Calculated properties

With r2SCAN+rVV10, we obtain for the band of the O-H stretch of OH bonded to Hf (mixed with the O-H stretch of OH bonded to Hf and In; one mode per cell) at the reacting site after the step Hf-O-H* + InMe3 → Hf-O-InMe2* + CH4 (earlier: HfCl4 binds at O-H and loses Cl as HCl, then H2O replaces the grafted group's Cl with OH, releasing HCl (three times)) on hydroxylated α-cristobalite SiO2(101) (single silanols, 4.9 OH/nm²) (1.6 nm² cell) (remark: the product may have lower forms) an average bond length for the stretching mode of 0.959 angstrom, a Cartesian interatomic force constant along the bond of 51.1 eV/Å² and a share of the assigned vibration in the band of 68 %.